{"formula": "YZr4N4", "sg": "C2/m", "xc": "r2SCAN meta-GGA", "area of the smallest commensurate cell on diamond(001) with at most 2% strain [Å²]": 158, "film strain on (001) diamond in the best-matching simple epitaxial relationship [%]": 8.1}